First-principles data

Ca2HfZrSb4 in P2/m / HSE / bulk modulus 59 GPa